TeO₂ in Pnma by r²SCAN -> crystallographic density D_x 5.92 g/cc, ΔE vs. competing phases 74 meV per atom, cohesive energy per atom 3.63 eV atom⁻¹ [lab value: TeO2 (P41212): cohesive energy = 3.57 eV per atom (heats of formation); TeO2 (paratellurite, P41212): density = 6 g/cm³ (293 K)]
Zr₄Ti₃GeO₁₆ in P1 by r²SCAN -> magnetization M 0.00 μB per atom
ZrZnAl in Imma by r²SCAN -> ΔH_f -0.52 eV atom⁻¹
Cs₂SiSb₂ in Ibam by r2SCAN, of the electrons alone, at long wavelengths -> birefringence Δn 0.692, index of refraction 2.519
TcSi in Pm-3m by PBEsol -> logarithmically averaged phonon energy ħω_log 19.7 meV, intrinsic London penetration depth 30 nm, clean-limit coherence length 70 nm, spread of SC gap Δ(k) over the FS 73 %, λ × mean-squared phonon energy 395 meV²
Ba(BF₄)F in P3 by r²SCAN -> high-frequency dielectric constant 2.16
double perovskite Sr₂CdWO₆ in P2₁/c by r²SCAN -> magnetization M 0.00 μB per atom
Lu3Ir2Si3 in Cmcm by r2SCAN+rVV10, from the Fermi surface -> average plasma frequency 2.24 eV
V₃AlC in Pm3̄m, wavelength: 450, thickness: 10 by PBEsol, for the best-conducting or the mean polarisation -> lowest plasmon energy ħω_p (highest-conductivity or averaged polarization) 19.15 eV
Pb₂ThSi₂O₈ in C2/m by r2SCAN+rVV10 -> crystallographic density D_x 7.73 g/cc, cohesive energy per atom 6.26 eV atom⁻¹
Rb4Au3Cl in Im-3m by r2SCAN+rVV10 -> ΔH_f -0.73 eV atom⁻¹
I-Cu₂WS₄ in I4̄2m by r2SCAN+rVV10 -> static dielectric constant κ 6.7
BiSbCl₄ in P2₁ by r2SCAN+rVV10 -> calculated minimum direct energy gap 1.80 eV
SrHgO₂ in R3̄m by HSE06 (remark: without LO-TO splitting) -> highest optical phonon frequency at Γ 667 1/cm
MoMn₂B in Cmcm by r²SCAN -> volume 11.1 Å³ per atom
YSb in P63/mmc by r²SCAN -> crystallographic density D_x 5.75 g/cc, N(E_F) 0.098 per eV per atom [lab value: YSb (cubic, Fm-3m): density = 5.97 g/cm³]
KCaPd2H4 in P4/mmm by r²SCAN -> ρ_ph(300 K) along the best-conducting direction (r2SCAN) 4.34 μΩ cm, r2SCAN electrical resistivity anisotropy ratio (max/min) 5.75, r2SCAN electron-phonon resistivity at 77 K in the Ziman approximation 0.46 μΩ cm, temperature coefficient of the phonon-limited resistivity at 300 K 0.70 % per K, Drude relaxation time at 300 K (r2SCAN) 28.3 fs, unscreened plasma frequency ω_p from the r²SCAN functional 5.37 eV
rock-salt SnTe in Fm3̄m, without spin polarization by r²SCAN -> crystallographic density D_x 6.33 g/cc, cohesive energy per atom 3.03 eV atom⁻¹ [lab value: SnTe (Fm-3m): cohesive energy = 568 kJ/mol, or 2.94 eV per atom (heats of formation); SnTe (cubic, Fm-3m): density = 6.45 g/cm³]
ScAu₂ in I4/mmm by PBE -> volume 18.7 Å³ per atom
KZnAs in P6₃/mmc by r2SCAN+rVV10 with independent particles and HSE06's gap -> ε_∞ (IPA) 7.87, polarization anisotropy of the absorption onset 1.58 eV, theoretical maximum solar cell efficiency for a film 500 nm thick 31.9 %, α at λ = 589 nm 12.62 per μm
TiOI₂ in Imm2 by r²SCAN -> hole effective mass in the heaviest direction 8.70 mₑ, energy separation between the highest and second-highest valence bands at the VBM k-point 0.58 eV, minimum energy separation to the next conduction band for states near the CBM 0.96 eV, minimum energy spacing between the highest and second-highest valence bands near the band edge 0.44 eV, average in-plane hole effective mass (r2SCAN) 0.51 mₑ
Ca₄BiSbO in I4mm by HSE06 -> calculated minimum direct energy gap 1.82 eV
KPtZn in P4/nmm by r²SCAN -> magnetization M 0.00 μB per atom
NbP₃O₁₀ in P1 by r²SCAN -> ΔH_f -2.39 eV atom⁻¹